Calculated properties

crystal; case; functional; remark; number of free carriers per dopant in the host's bands
bulk GaAs (F-43m) in which 3.12% of the arsenic sites are occupied by chlorine (impurity density 6.9×10²⁰ cm⁻³); periodically arranged neutral dopants, cell fixed to the undoped r2SCAN one, site point group mm2, spin-orbit interaction omitted; HSE06 on r²SCAN geometries; "not checked against measurements; one dopant per cell can't show mixed charge states"; 0.00
β-Ga2O3 (C2/m) with B on 1.67% of the Ga sites (6.3×10²⁰ cm⁻³); periodic array of neutral dopants, site beside 4 O, at the undoped r2SCAN lattice, site symmetry m, no spin-orbit coupling; LAK on r²SCAN geometries; "not checked against measurements; another form is close in energy, and other methods may prefer it"; 0.00
monoclinic β-Ga2O3 (C2/m) with 4.17% of the Ga atoms replaced by As (1.6×10²¹ cm⁻³); r2SCAN cell dimensions of the dopant-free crystal, periodic neutral dopants on 6-coordinate sites with O ligands, local point group m, spin-orbit effects excluded; LAK on r²SCAN geometries; "not checked against measurements; another form is close in energy, and other methods may prefer it; one dopant per cell can't show mixed charge states"; 0.00
GaN (P63mc) with Al on 1.39% of the Ga sites (6.1×10²⁰ cm⁻³); periodic array of neutral dopants, at the undoped r2SCAN lattice, no spin-orbit coupling; LAK on r²SCAN geometries; not checked against measurements; 0.00
InGaZnO4 (R3m) with La on 11.1% of the Ga sites (1.4×10²¹ cm⁻³); crystal with Ga and Zn in separate layers, periodic array of neutral dopants, at the undoped r2SCAN lattice, no spin-orbit coupling; LAK on r²SCAN geometries; not checked against measurements; 0.00